crystal	symmetry	functional	total magnon bandwidth W_mag [meV]
Ti₆Fe₅Rh	Cmmm	r2SCAN	483